First-principles data

At the r2SCAN meta-GGA level, a nitrogen-on-gallium antisite in alpha-gallium nitride (total magnetization (μB): 1 for q = +3, 0 for q = +2) (remark: one charge would lose its carrier to a band) shows an offset ΔQ of the potential energy curve minima for charge states +3 and +2 of 1.82 amu^½ Å and a peak atomic displacement for the +3/+2 charge-state pair of 0.17 Å.

According to HISS, the indium vacancy in zinc-blende indium phosphide (total spin moment of 1 μB in the 0 charge state and 2 μB in the -1 charge state, with a metastable structure in the 0 charge state) (remark: the same atoms are lower as another defect; may be a broken-symmetry spin state; the spin is unsure) has an offset ΔQ of the potential energy curve minima for charge states 0 and -1 of 4.98 amu^½ Å and a peak atomic displacement for the 0/-1 charge-state pair of 0.48 Å.

According to DD-r2SCAN, Co on Ga's site in InGaZnO4 (P2/m) (with its cations ordered, net spin 3 μB at charge +1 and 4 μB at charge 0) (remark: the spin is unsure) has an offset ΔQ of the potential energy curve minima for charge states +1 and 0 of 1.86 amu^½ Å and a peak atomic displacement for the +1/0 charge-state pair of 0.17 Å.

At the HISS level, titanium replacing silicon in 4H-silicon carbide (P6$_{3}$mc) (at the k site of Si, total magnetic moment 0 μ_B for q = 0 and 1 μ_B for q = -1) shows an offset ΔQ of the potential energy curve minima for charge states 0 and -1 of 0.75 amu^½ Å and a peak atomic displacement for the 0/-1 charge-state pair of 0.08 Å.

According to r2SCAN meta-GGA, a boron–nickel defect pair (B$_{\mathrm{Si}}$–Ni$_{\mathrm{i}}$) in diamond cubic silicon (Fd-3m) (total magnetization (μB): 1 for q = 0, 0 for q = -1) has an offset ΔQ of the potential energy curve minima for charge states 0 and -1 of 5.29 amu^½ Å and a peak atomic displacement for the 0/-1 charge-state pair of 0.66 Å.

According to HSE06 hybrid DFT, a native hafnium interstitial in monoclinic hafnium oxide (P2$_{1}$/c) (total spin moment of 1 μB in the +1 charge state and 0 μB in the 0 charge state, with a metastable structure in the 0 charge state) has an offset ΔQ of the potential energy curve minima for charge states +1 and 0 of 2.39 amu^½ Å and a peak atomic displacement for the +1/0 charge-state pair of 0.13 Å.

According to DD-r2SCAN, the oxygen vacancy in α-quartz silica (total spin moment of 1 μB in the +1 charge state and 0 μB in the 0 charge state, with a metastable structure in the +1 charge state) (remark: one charge is never the lowest (negative U)) has an offset ΔQ of the potential energy curve minima for charge states +1 and 0 of 2.93 amu^½ Å and a peak atomic displacement for the +1/0 charge-state pair of 0.31 Å.

At the r2SCAN meta-GGA level, substitutional gold in diamond-cubic germanium (Fd-3m) (total magnetization (μB): 0 for q = +1, 1 for q = 0) (remark: the spin is unsure; depends on the cell's size) shows an offset ΔQ of the potential energy curve minima for charge states +1 and 0 of 2.42 amu^½ Å and a peak atomic displacement for the +1/0 charge-state pair of 0.09 Å.